Calculated properties

With r2SCAN+rVV10, we obtain for W(NtBu)2(NMe2)2 adsorbed on amorphous SiO2 with 4.1 Si-CH3 per nm² (molecularly adsorbed at 0.34 per nm²) (remark: not checked against measurements; one small patch, and a learned potential made the glass) an adsorption energy (negative if bound) of -0.86 eV.